Calculated properties

Within DFT-r2SCAN, AlZn3Ta2 [P6_3/mmc, #194] is found to have an interband ε2 averaged over 800–2500 nm of 32. Al4RuSc2Ge2 [I4/mmm, #139] was studied in DFT-r2SCAN, where its interband ε2 averaged over 800–2500 nm equals 24. TiPr3Sb5 [P6_3/mcm, #193] was studied in r2SCAN+rVV10, where its interband ε2 averaged over 800–2500 nm equals 23. ScB4 [P4/mbm, #127] was studied in DFT-r2SCAN, where its interband ε2 averaged over 800–2500 nm equals 26. ZnHf2Sb [P2_1/m, #11] was studied in DFT-r2SCAN, where its interband ε2 averaged over 800–2500 nm equals 22. Within DFT-r2SCAN, Au3PdBa2 [Pmm2, #25] is found to have an interband ε2 averaged over 800–2500 nm of 13. Within DFT-r2SCAN, Fe2MnCr [Immm, #71] is found to have an interband ε2 averaged over 800–2500 nm of 27. Cu2NbZrGe4 [P4mm, #99] was studied in DFT-r2SCAN, where its interband ε2 averaged over 800–2500 nm equals 31. Ru2HfIn [P4/mmm] was studied in DFT-r2SCAN, where its interband ε2 averaged over 800–2500 nm equals 15. Within DFT-r2SCAN, NiSc2 [Pnma, #62] is found to have an interband ε2 averaged over 800–2500 nm of 29. Within DFT-r2SCAN, AlGa2Ca [Pnma, #62] is found to have an interband ε2 averaged over 800–2500 nm of 21. Within DFT-r2SCAN, Ti6SiAs2 [P-62m, #189] is found to have an interband ε2 averaged over 800–2500 nm of 43. Within DFT-r2SCAN, MgScB4 [Immm, #71] is found to have an interband ε2 averaged over 800–2500 nm of 13. Within DFT-r2SCAN, AlIrTi4 [C2/m, #12] is found to have an interband ε2 averaged over 800–2500 nm of 38. Within DFT-r2SCAN, CuPdRh2Sc4 [R-3m, #166] is found to have an interband ε2 averaged over 800–2500 nm of 30. SnCu2Li [P6_3/mmc, #194] was studied in DFT-r2SCAN, where its interband ε2 averaged over 800–2500 nm equals 9.5. Within DFT-r2SCAN, Al3Ni2Co [P4/mmm, #123] is found to have an interband ε2 averaged over 800–2500 nm of 10. IrCoNb [P6_3/mmc, #194] was studied in DFT-r2SCAN, where its interband ε2 averaged over 800–2500 nm equals 33. Within DFT-r2SCAN, PtNi3Ge4 [Pm, #6] is found to have an interband ε2 averaged over 800–2500 nm of 27. Within r2SCAN+rVV10, SnY6Te3Se2 [C2/m, #12] is found to have an interband ε2 averaged over 800–2500 nm of 11. Within DFT-r2SCAN, GaInIr [Pnma, #62] is found to have an interband ε2 averaged over 800–2500 nm of 22. AlGa2Zr2 [C2/m, #12] was studied in DFT-r2SCAN, where its interband ε2 averaged over 800–2500 nm equals 29. Ir3Zr [P6_3/mmc, #194] was studied in DFT-r2SCAN, where its interband ε2 averaged over 800–2500 nm equals 39. Ga2InBa [Pnma, #62] was studied in DFT-r2SCAN, where its interband ε2 averaged over 800–2500 nm equals 27.